Simulation summary

[DFT-r2SCAN] ZrTi2Nb2N5 in R3m, -3.6% uniaxial strain along [0001]: cell volume per atom = 10.4 Å^3/atom
[PET-OMat-S (machine-learned potential)] Cu2O in Pn-3m, +6.75% shear strain between [001] and [110]: E_strained − E_unstrained = -1.186 meV per atom, shear stress τ = 0.002 GPa
[PBE+D3(BJ)] silicon disulfide (SiS2) in No. 205: structural energy difference relative to the Ibam form = 390.7 meV per atom
[DFT-r2SCAN] Sr2FeO3F in No. 129: net magnetization = 0.00 Bohr magnetons per atom